Ti2Sn3 [Cmce]; r2SCAN+DMFT at 600 K with a fixed double counting, paramagnetic; paramagnet's gap by DMFT: 0.0 eV; mass enhancement by DMFT: 1.16; electronic heat capacity coefficient γ by DMFT, per formula unit: 6.5 mJ/(mol K²); largest instantaneous local moment along one axis by DMFT: 1.63 μB; paramagnet's largest lasting local moment along one axis by DMFT: 0.14 μB
Th3NiSi2 [Pnma, no. 62]; PBEsol+DMFT at 600 K with a fixed double counting, paramagnetic; paramagnet's gap by DMFT: 0.0 eV; mass enhancement by DMFT: 1.03; electronic heat capacity coefficient γ by DMFT, per formula unit: 11.3 mJ/(mol K²); largest instantaneous local moment along one axis by DMFT: 1.05 μB; paramagnet's largest lasting local moment along one axis by DMFT: 0.04 μB
Ti5Pb3 [Cmcm, no. 63]; PBEsol+DMFT at 600 K with a fixed double counting, paramagnetic; paramagnet's gap by DMFT: 0.0 eV; mass enhancement by DMFT: 1.39; electronic heat capacity coefficient γ by DMFT, per formula unit: 32.4 mJ/(mol K²); largest instantaneous local moment along one axis by DMFT: 1.72 μB; paramagnet's largest lasting local moment along one axis by DMFT: 0.37 μB
Ni3CdGe2 [P6/mmm, no. 191]; PBEsol+DMFT at 600 K with a fixed double counting, paramagnetic; paramagnet's gap by DMFT: 0.0 eV; mass enhancement by DMFT: 1.23; electronic heat capacity coefficient γ by DMFT, per formula unit: 9.1 mJ/(mol K²); largest instantaneous local moment along one axis by DMFT: 0.95 μB; paramagnet's largest lasting local moment along one axis by DMFT: 0.05 μB
CoAlSi [P21/m, no. 11]; PBEsol+DMFT at 600 K with a fixed double counting, paramagnetic; paramagnet's gap by DMFT: 0.0 eV; mass enhancement by DMFT: 1.19; electronic heat capacity coefficient γ by DMFT, per formula unit: 4.2 mJ/(mol K²); largest instantaneous local moment along one axis by DMFT: 1.30 μB; paramagnet's largest lasting local moment along one axis by DMFT: 0.09 μB
Ni2MnGa [I4/mmm, no. 139]; PBEsol+DMFT at 600 K with a fixed double counting, paramagnetic; paramagnet's gap by DMFT: 0.0 eV; largest instantaneous local moment along one axis by DMFT: 3.63 μB; lasting local moment by DMFT: 3.46 μB [measured: Ni2MnGa (phase not stated): band gap = 0 eV (metallic, no gap)]
Ba2NiZn [R3m, no. 160]; r2SCAN+DMFT at 600 K with a fixed double counting, paramagnetic; paramagnet's gap by DMFT: 0.0 eV; mass enhancement by DMFT: 1.04; electronic heat capacity coefficient γ by DMFT, per formula unit: 5.4 mJ/(mol K²); largest instantaneous local moment along one axis by DMFT: 0.82 μB; paramagnet's largest lasting local moment along one axis by DMFT: 0.02 μB
Ti4VGe3 [P-31m, no. 162], double counting: fixed, bands: r2scan, kelvin: 600; r2SCAN+DMFT at 600 K with a fixed double counting, paramagnetic; paramagnet's gap by DMFT: 0.0 eV; mass enhancement by DMFT: 1.24; electronic heat capacity coefficient γ by DMFT, per formula unit: 16.6 mJ/(mol K²); lasting local moment by DMFT: 0.25 μB; instantaneous local moment by DMFT: 1.824 μB
CaVO2 [R-3m], u: 9.0, double counting: following, bands: r2scan, kelvin: 600; r2SCAN+DMFT at 600 K with U = 9 eV, paramagnetic; paramagnet's gap by DMFT: 4.5 eV; paramagnet's largest lasting local moment along one axis by DMFT: 2.93 μB; largest instantaneous local moment along one axis by DMFT: 2.99 μB
ZrTi2S [Cmcm, no. 63]; PBEsol+DMFT at 600 K with a fixed double counting, paramagnetic; paramagnet's gap by DMFT: 0.0 eV; mass enhancement by DMFT: 1.19; electronic heat capacity coefficient γ by DMFT, per formula unit: 7.2 mJ/(mol K²); instantaneous local moment by DMFT: 1.646 μB; lasting local moment by DMFT: 0.16 μB
LuFe6Sn6 [P6/mmm]; r2SCAN+DMFT at 600 K with a fixed double counting, paramagnetic; paramagnet's gap by DMFT: 0.0 eV; largest instantaneous local moment along one axis by DMFT: 2.23 μB; lasting local moment by DMFT: 1.60 μB
FeB [Cmcm, no. 63]; r2SCAN+DMFT at 600 K with a fixed double counting, paramagnetic; paramagnet's gap by DMFT: 0.0 eV; largest instantaneous local moment along one axis by DMFT: 1.88 μB; paramagnet's largest lasting local moment along one axis by DMFT: 0.89 μB [measured: FeB (Pnma): band gap = 0 eV (a metal, no gap)]